Computed values

Calculations on CoNi4Cu5 [P-6m2] with EAM (force field) yield a G_VRH of 64.66 GPa, an E_VRH of 166.2 GPa, a c11 of 244.6 GPa, a c12 of 106.8 GPa, a c13 of 54.66 GPa and a c33 of 245.4 GPa.
Calculations on TiMo3S8 [P-6m2] with rVV10 yield a G_VRH of 30.18 GPa, an E_VRH of 76.53 GPa, a c11 of 187.7 GPa, a c12 of 57.91 GPa, a c13 of 12.34 GPa and a c33 of 56.00 GPa.
Calculations on monoclinic Co2FeMnNi4 [C2/m] with MEAM (force field) yield a G_VRH of 80.53 GPa, an E_VRH of 212.3 GPa, a polycrystalline Poisson's ratio ν (Hill average) of 0.318, an isotropic aggregate VP of 5.946 km s⁻¹, a transverse acoustic velocity vT in polycrystalline form of 3.070 km s⁻¹ and a Debye temperature from elastic wave velocities of 456.6 K.
With PET-OMat-S (machine-learned potential), we obtain for monoclinic IrO4Ta [P21/c] a G_VRH of 98.83 GPa, an E_VRH of 260.2 GPa, a polycrystalline Poisson's ratio ν (Hill average) of 0.317, an isotropic aggregate VP of 5.954 km s⁻¹, a transverse acoustic velocity vT in polycrystalline form of 3.084 km s⁻¹ and a Debye temperature from elastic wave velocities of 453.4 K.
Calculations on FeIr2Ni4Ge [P4/mmm] with MACE-MPA-0 (machine-learned potential) yield a G_VRH of 88.95 GPa, an E_VRH of 235.2 GPa, a c11 of 353.7 GPa, a c12 of 139.1 GPa, a c13 of 167.5 GPa and a c33 of 330.7 GPa.
Calculations on ZrOS [P213] with DFT (PBEsol) yield a G_VRH of 55.04 GPa, an E_VRH of 146.5 GPa, a c11 of 212.3 GPa, a c12 of 110.6 GPa and a c44 of 58.02 GPa.
With PET-OMat-S (machine-learned potential), we obtain for orthorhombic Cu3Ru [Pmmm] a G_VRH of 53.89 GPa, an E_VRH of 145.9 GPa, a polycrystalline Poisson's ratio ν (Hill average) of 0.353, an isotropic aggregate VP of 4.953 km s⁻¹, a transverse acoustic velocity vT in polycrystalline form of 2.358 km s⁻¹ and a Debye temperature from elastic wave velocities of 340.3 K.
With PET-MAD-S 1.6 (machine-learned potential), we obtain for LiSb [P4/mmm] a G_VRH of 14.74 GPa, an E_VRH of 39.52 GPa, a c11 of 103.0 GPa, a c12 of 26.07 GPa, a c13 of 17.26 GPa and a c33 of 60.06 GPa.
Calculations on rhombohedral ordered Mg0.5Cd0.5S0.5Se0.5 [R3m] with DFT (PBEsol) yield a G_VRH of 38.97 GPa, an E_VRH of 99.45 GPa, a c11 of 127.9 GPa, a c12 of 45.78 GPa and a c13 of 48.86 GPa.
Calculations on galena (lead monosulfide) (initial structure: rock salt) with DFT (r2SCAN) yield a G_VRH of 33.53 GPa, an E_VRH of 84.92 GPa, a c11 of 146.3 GPa, a c12 of 17.77 GPa and a c44 of 21.00 GPa. In the lab, it shows a shear modulus of 34.3 GPa (isotropic-solid value), a Young's modulus of 70.2 GPa (300 K, ultrasonic pulse-echo), a C11 of 127 GPa (galena, single crystal, 298 K), a C12 of 28.9 GPa (galena, 298 K) and a C44 of 24.8 GPa (cubic).
Calculations on cubic ordered Al0.25In0.75Bi [P-43m] with DFT (PBEsol) (remark: doubtful) yield a G_VRH of 12.39 GPa, an E_VRH of 33.36 GPa, a c11 of 50.85 GPa, a c12 of 28.98 GPa, a c44 of 13.46 GPa and a polycrystalline Poisson's ratio ν (Hill average) of 0.347.
Calculations on monoclinic GaLi2O4Sc [C2/m] with PET-OMat-S (machine-learned potential) yield a G_VRH of 54.74 GPa, an E_VRH of 140.0 GPa, a polycrystalline Poisson's ratio ν (Hill average) of 0.279, an isotropic aggregate VP of 6.627 km s⁻¹, a transverse acoustic velocity vT in polycrystalline form of 3.669 km s⁻¹ and a Debye temperature from elastic wave velocities of 568.1 K.
With MACE-MPA-0 (machine-learned potential), we obtain for In4Sb3P [P-43m] a G_VRH of 17.89 GPa, an E_VRH of 47.28 GPa, a c11 of 57.99 GPa, a c12 of 37.27 GPa, a c44 of 25.78 GPa and a polycrystalline Poisson's ratio ν (Hill average) of 0.322.
Calculations on IrCo3Si4 [R3] with PET-OMat-S (machine-learned potential) yield a G_VRH of 96.27 GPa, an E_VRH of 252.1 GPa, a c11 of 342.9 GPa, a c12 of 156.4 GPa, a c13 of 147.6 GPa and a c33 of 396.3 GPa.
Calculations on rhombohedral germanium(II) sulfide (GeS) [R3m] with DFT (PBE) yield a G_VRH of 27.71 GPa, an E_VRH of 67.28 GPa, a c11 of 105.5 GPa, a c12 of 28.57 GPa and a c13 of 24.18 GPa.
With PET-OMAD-S (machine-learned potential), we obtain for monoclinic Si11Sn [Cm] a G_VRH of 44.12 GPa, an E_VRH of 112.1 GPa, a polycrystalline Poisson's ratio ν (Hill average) of 0.271, a Vickers hardness (empirical model) of 6.662 GPa, an isotropic aggregate VP of 7.063 km s⁻¹ and a transverse acoustic velocity vT in polycrystalline form of 3.959 km s⁻¹.